## NbMoTe$_{4}$ [#187], -1.5% strain applied along the [11$\bar{2}$0] axis
rVV10 results
lattice parameter a: 3.686 Å
lattice constant c: 13.93 Å
density: 7.151 g/cm³
avg. NN distance r$_{NN}$: 2.797 Å
min. Nb–1NN distance: 2.823 Å
largest Nb–ligand distance in the first coordination shell: 2.833 Å

## ScTiN$_{2}$ [#99]
PET-OMat-S (machine-learned potential) results
bulk modulus: 223 GPa

## Ni$_{2}$Ge$_{3}$ [#164]
DFT-PBE results
lattice parameter a: 4.007 Å
lattice constant c: 5.448 Å
density: 7.349 g/cm³
avg. NN distance r$_{NN}$: 2.500 Å

## MgS$_{3}$ [#113]
WC results
remark: without LO-TO splitting
highest optical phonon frequency at Γ: 430 cm⁻¹